Calculated properties

| crystal | system | theory | remark | result |
|---|---|---|---|---|
| glassy InGaZnO₄ | O atom (bonded to 1 In and 2 Ga; 3.85 Å from the defect) at interstitial H (charge -1; as H on metal; nearest metals Zn at 1.6 Å, In at 2.1 Å, Zn at 2.8 Å, In at 3.0 Å and Ga at 3.3 Å) | LAK on r2SCAN geometries | such values missed their lab check; a learned potential made the glass; usually not the lowest form at this charge | ¹⁷O quadrupole coupling constant (C_Q) 4.63 MHz |
| amorphous oxide with a metal composition of In:Ga:Zn = 2:3:1 | O atom (bonded to 1 In and 2 Ga; to 3 Ga without the defect; 2.52 Å from the defect) at interstitial H (charge -1; as H on metal; nearest metals Ga at 1.5 Å, Ga at 1.9 Å, Ga at 3.1 Å, Ga at 3.6 Å and In at 3.8 Å) | LAK on r2SCAN geometries | such values missed their lab check; a learned potential made the glass; usually not the lowest form at this charge; includes a lasting rearrangement of the glass | ¹⁷O quadrupole coupling constant (C_Q) 2.63 MHz |
| amorphous oxide with a metal composition of In:Ga:Zn = 4:2:3 | O atom (bonded to 3 In and 1 Zn; 3.18 Å from the defect) at an O vacancy (charge 0; the missing O was bonded to 1 In and 2 Ga; nearest metals Ga at 1.5 Å, In at 1.7 Å, Ga at 2.9 Å, In at 3.0 Å and Zn at 3.2 Å) | r2SCAN meta-GGA | such values missed their lab check; a learned potential made the glass | ¹⁷O quadrupole coupling constant (C_Q) -2.55 MHz; quadrupolar asymmetry 0.73 |
| amorphous oxide with a metal composition of In:Ga:Zn = 3:1:2 | O atom (neighbours Ga at 1.83 Å (which has 4 O), Zn at 1.86 Å (4 O), In at 2.08 Å (5 O); 3.05 Å from the defect) at an O vacancy holding one H (charge +1; as H on metal; the missing O was bonded to 2 In, 1 Ga and 1 Zn; nearest metals In at 2.0 Å, In at 2.2 Å, Ga at 2.3 Å, Zn at 2.9 Å and Ga at 3.3 Å) | LAK on r2SCAN geometries | such values missed their lab check; a learned potential made the glass | ¹⁷O quadrupole coupling constant (C_Q) 5.03 MHz; quadrupolar asymmetry 0.26 |
| amorphous oxide with a metal composition of In:Ga:Zn = 1:3:2 | O atom (bonded to 2 In and 1 Ga at 1.82 to 2.23 Å), defect-free, quenched sample 3 | LAK on r2SCAN geometries | such values missed their lab check; a learned potential made the glass | ¹⁷O quadrupole coupling constant (C_Q) 3.74 MHz |
| amorphous gallium zinc oxide with an atomic Ga:Zn ratio of 1:1 | O atom (bonded to 3 Ga; 3.23 Å from the defect) at an O vacancy (charge 0; the missing O was bonded to 2 Ga and 1 Zn; nearest metals Ga at 1.4 Å, Zn at 1.8 Å, Ga at 2.1 Å, Ga at 3.3 Å and Zn at 3.3 Å) | LAK on r2SCAN geometries | such values missed their lab check; a learned potential made the glass | ¹⁷O quadrupole coupling constant (C_Q) 5.09 MHz |
| amorphous oxide with a metal composition of In:Ga:Zn = 5:1:6 | O atom (of a hydroxyl; neighbours Zn at 2.10 Å (which has 4 O), In at 2.28 Å (5 O), In at 2.36 Å (6 O); H at 0.998 Å; 1.0 Å from the defect) at interstitial H (charge +1; as a hydroxyl; nearest metals Zn at 2.5 Å, In at 2.6 Å, In at 2.7 Å, In at 3.1 Å and Ga at 3.2 Å) | r2SCAN meta-GGA | such values missed their lab check; a learned potential made the glass | ¹⁷O quadrupole coupling constant (C_Q) -3.98 MHz; quadrupolar asymmetry 0.55 |
| amorphous oxide with a metal composition of In:Ga:Zn = 2:1:3 | O atom (bonded to 2 In, 1 Ga and 1 Zn; 3.30 Å from the defect) at an O vacancy (charge 0; the missing O was bonded to 2 In, 1 Ga and 1 Zn; nearest metals In at 1.9 Å, In at 2.2 Å, Ga at 2.4 Å, Zn at 3.0 Å and Zn at 3.4 Å) | r2SCAN meta-GGA | such values missed their lab check; a learned potential made the glass; includes a lasting rearrangement of the glass | ¹⁷O quadrupole coupling constant (C_Q) 1.04 MHz; quadrupolar asymmetry 0.82 |
| amorphous oxide with a metal composition of In:Ga:Zn = 1:1:4 | O atom (neighbours Zn at 1.90 Å (which has 4 O), Zn at 1.91 Å (4 O), Zn at 1.92 Å (4 O); 3.19 Å from the defect) at an O vacancy holding one H (charge +1; as H on metal; the missing O was bonded to 1 Ga and 2 Zn; nearest metals Ga at 1.7 Å, Zn at 1.9 Å, Zn at 2.9 Å, Ga at 3.4 Å and Zn at 3.4 Å) | LAK on r2SCAN geometries | such values missed their lab check; a learned potential made the glass | ¹⁷O quadrupole coupling constant (C_Q) 3.79 MHz; quadrupolar asymmetry 0.63 |
| amorphous In-Ga oxide (In:Ga = 3:1) | O atom (bonded to 2 In and 1 Ga; 3.09 Å from the defect) at an O vacancy holding one H (charge -1; as H on metal; the missing O was bonded to 3 In and 1 Ga; nearest metals Ga at 1.6 Å, In at 2.3 Å, In at 2.6 Å, In at 3.0 Å and In at 3.6 Å) | r2SCAN meta-GGA | such values missed their lab check; a learned potential made the glass; it may ionize in a larger cell; metals trap two of the electrons, and in HSE06 such forms are almost never as stable as charge +1 | ¹⁷O quadrupole coupling constant (C_Q) 5.01 MHz; quadrupolar asymmetry 0.57 |
| glassy In₂O₃ | O atom (bonded to 3 In; 3.86 Å from the defect) at an O vacancy holding one H (charge -1; as H on metal; the missing O was bonded to 3 In; nearest metals In at 1.4 Å, In at 1.9 Å, In at 2.3 Å, In at 3.1 Å and In at 3.8 Å) | LAK on r2SCAN geometries | such values missed their lab check; a learned potential made the glass; metals trap two of the electrons, and in HSE06 such forms are almost never as stable as charge +1 | ¹⁷O quadrupole coupling constant (C_Q) 3.62 MHz |
| amorphous oxide with a metal composition of In:Ga:Zn = 10:1:1 | O atom (bonded to 4 In; 3.70 Å from the defect) at an O vacancy (charge +2; the missing O was bonded to 4 In; nearest metals In at 2.2 Å, In at 2.5 Å, In at 2.6 Å, In at 2.6 Å and In at 3.7 Å) | HSE06 on r2SCAN geometries | such values missed their lab check; a learned potential made the glass | ¹⁷O quadrupole coupling constant (C_Q) 1.87 MHz |
| amorphous In-Ga-Zn oxide (In:Ga:Zn = 1:1:2) | O atom (bonded to 3 In and 1 Zn at 2.03 to 2.33 Å), defect-free, quenched sample 4 | r2SCAN meta-GGA | such values missed their lab check; a learned potential made the glass | ¹⁷O quadrupole coupling constant (C_Q) -3.41 MHz; quadrupolar asymmetry 0.75 |
| amorphous indium gallium oxide with an atomic In:Ga ratio of 1:1 | O atom (bonded to 3 In and 1 Ga; 2.95 Å from the defect) at interstitial H (charge -1; as H on metal; nearest metals Ga at 1.6 Å, Ga at 2.5 Å, Ga at 2.5 Å, In at 2.9 Å and Ga at 3.2 Å) | LAK on r2SCAN geometries | such values missed their lab check; a learned potential made the glass; usually not the lowest form at this charge | ¹⁷O quadrupole coupling constant (C_Q) -1.54 MHz |
| amorphous Ga2O3 | O atom (neighbours Ga at 1.83 Å (which has 4 O), Ga at 1.90 Å (4 O), Ga at 2.06 Å (5 O); 2.39 Å from the defect) at an O vacancy holding one H (charge +1; as H on metal; the missing O was bonded to 4 Ga; nearest metals Ga at 1.8 Å, Ga at 2.1 Å, Ga at 2.2 Å, Ga at 2.3 Å and Ga at 3.4 Å) | HSE06 on r2SCAN geometries | such values missed their lab check; a learned potential made the glass | ¹⁷O quadrupole coupling constant (C_Q) 6.69 MHz; quadrupolar asymmetry 0.26 |